Simulation summary

| crystal | space group | method | remark | formation energy referenced to the P-31m phases of HfZr2S6 and HfMo2S6 [meV per atom] |
|---|---|---|---|---|
| HfZrMoS6 | P312 | r2SCAN | doubtful: it includes the strain energy of another functional's geometry | 70.25 |